## B3 zinc oxide, Pd_Zn defect, 1 of 16 replaced
DFT-HSE06 results
total spin magnetic moment of the cell: 2 μB
maximum spin magnetic moment on a single atom: 1.305 μB

## Hf4IrRh3As4 (space group No. 215)
PET-OMat-S+D3(BJ) (machine-learned potential) results
cell volume per atom: 18.3 A^3/atom

## SrZnSb2 (space group No. 139), neutral Zn_Sb defect (8-fold site), 40-atom supercell, elemental reference states
optB88-vdW results
remark: doubtful: it includes the strain energy of another functional's geometry
defect formation enthalpy ΔH_f: 0.49 eV

## Ba8Cu3Au3Zn2 (space group No. 42)
AM05 results
electronic density of states near the Fermi level (within about 0.4 eV): 0.681 states/eV per atom

## Zr3GeO8 (space group No. 121), Au_Zr defect (8-fold site), 1 of 6 replaced
AM05 results
remark: doubtful
total spin magnetic moment of the cell: 0.500 μB
maximum spin magnetic moment on a single atom: 0.143 μB

## Ca4Mg (space group I4/m), (100) surface, 9.6 Å film
DFT-r2SCAN results
electron work function: 2.72 eV

## Sr3Ca3As4P2 (space group P-62m), Sn substituting for P, 1 in 6
DFT-r2SCAN results
unit-cell edge length a: 8.026 angstrom
lattice constant c: 6.119 angstrom
average nearest-neighbor distance at the doped site: 2.636 angstrom
relative change in volume per atom: 2.030 %

## CuAuB2S4 (space group P1)
WC results
remark: doubtful: it includes the strain energy of another functional's geometry
E_f: -0.22 eV per atom